First-principles data

[DFT-HSE06] 4H-SiC, Cr dopant on a Si site, 4H polytype, charge 0, spin 1, on the quasi-cubic site of Si, about C3v symmetry, nucleus: C with 3 Si at 1.88 Å and 1 Cr at 1.97 Å, 1.97 Å from the atom with the most spin: ¹³C isotropic hyperfine parameter a_iso = -23.3 MHz, ¹³C anisotropic hyperfine parameter b (A∥ = a + 2b) = -1.10 MHz, net spin within the atom's Voronoi cell = -0.057 electrons, integrated s spin density inside the atomic PAW sphere = -0.008 electrons, Np↑ − Np↓ in the atom's PAW sphere = -0.045 electrons
[r2SCAN on HSE06 geometries] C (Fd-3m), F on C's site, charge -2, spin 1/2, about Cs symmetry, nucleus: C with 4 C at 1.53 to 1.55 Å, 3.7 Å from the atom with the most spin (remark: in a test radical the isotropic part was over 25% off the all-electron value): ¹³C isotropic hyperfine parameter a_iso = 12.7 MHz, ¹³C anisotropic hyperfine parameter b (A∥ = a + 2b) = 0.81 MHz